Calculated properties

HSE06@PBE run on AlBN2 (space group R3m) finished: theoretical band gap = 4.5 eV
HSE06@PBE run on tetragonal AgGaS2, (110) facet, 4.0 Å film finished: theoretical lowest direct bandgap = 3.799 eV; vs measured: bulk AgGaS2 (chalcopyrite, I-42d): band gap = 2.55 eV
PBE+D3 run on K4ZnP2 (space group R-3m), (11-20) facet, 14.2 Å film (remark: doubtful: it includes the strain energy of another functional's geometry) finished: γ_surf = 0.4 J m-2
PBEsol+D3(BJ) run on rutile GeO2 (space group P42/mnm), (110) surface, 15.7 Å film (remark: doubtful: it includes the strain energy of another functional's geometry) finished: γ_surf = 1.4 J m-2
DFT-PBEsol run on AgCuAl3 (space group P3m1) finished: lattice constant a = 4.224 Å, lattice parameter c = 5.197 Å, ρ_calc = 5.218 g/cm3, mean nearest-neighbour distance = 2.506 Å, shortest nearest-neighbor distance = 2.465 Å
hybrid DFT (HSE06) run on MgAl2N2 (space group R-3m), (11-20) facet, 9.1 Å film finished: electron affinity = 2.9 eV
HSE06+D3(BJ) run on chalcopyrite CdSnAs2, (110) facet, 4.3 Å film finished: electron affinity = 4.0 eV; vs measured: CdSnAs2 (I-42d): electron affinity = 4.9 eV
DFT-PBEsol run on zinc-blende GaBi (space group F-43m), (110) surface, 13.4 Å film finished: work function φ = 4.1 eV
PBE+D2 run on ZrNCl, sheet finished: E_vac − E_VBM = 6.6 eV
DFT-PBE run on Zn2SO (space group P4/mmm), (110) facet, 7.1 Å film finished: electron affinity = 4.6 eV
vdW-DF run on CoNi6 (space group C2/m) finished: near-Fermi-level density of states (DOS, window half-width ≈ 0.2 eV) = 1.306 states/eV per atom, near-EF spin polarization = -76.27 %, maximum spin magnetic moment on a single atom = 1.650 μB
DFT (r2SCAN) run on Ge4SSe3, neutral vacancy on the Se sublattice (V(Se)) (site 2 of 3) in a sheet, 32-atom cell, from the pure elements (remark: doubtful: it includes the strain energy of another functional's geometry) finished: defect formation enthalpy ΔHf = 2.0 eV
PET-OMat-S (machine-learned potential) run on Ga4BAs5 (space group R3m) finished: V/N = 22 Å^3/atom
DFT-PBE run on InGaAl2O6 (space group Cm) finished: lattice constant a = 12.49 Å, lattice parameter b = 3.095 Å, lattice parameter c = 5.948 Å, ρ_calc = 4.964 g/cm3, mean nearest-neighbour distance = 1.866 Å, conventional unit cell angle β = 103.2 deg
DFT-PBEsol run on Al6P2AsSb3 (space group Pmm2), neutral vacancy on the Sb sublattice (V(Sb)) (site 3 of 3), 48-atom cell, from the pure elements finished: defect formation enthalpy ΔHf = 2.7 eV
PBE+D4 run on 6H-ZnS (space group P63mc), (10-10) surface, 10.9 Å film (remark: doubtful: it includes the strain energy of another functional's geometry) finished: γ_surf = 1.0 J m-2